First-principles data

Task: estimate the HSE06 result for W2CaO6 in Pnma, No. 62.
Answer: V/N 12.8 A^3/atom